First-principles data

LAK predicts that hexagonal InNi$_2$ [P6$_3$/mmc] (P = 16 GPa) (remark: doubtful: the average over energy may be far from the value at the Fermi level itself, and can even change the other way) has a density of states within about 0.2 eV of the Fermi level of 0.548 states/eV per atom.
r2SCAN+D3(BJ) predicts that LiMgF2 [P4/mmm] (at 10 GPa) has a density of states within about 0.2 eV of the Fermi level of 0.232 states/eV per atom and a mean Fermi velocity of 4.094 10⁵ m/s.
MS2 gives GaBAsSb [P3m1] a density of states within about 0.2 eV of the Fermi level of 0.407 states/eV per atom and a mean Fermi velocity of 8.452 10⁵ m/s.
PBE gives PdPtSc$_2$ [Fm-3m] a density of states within about 0.2 eV of the Fermi level of 0.681 states/eV per atom and a mean Fermi velocity of 5.617 10⁵ m/s.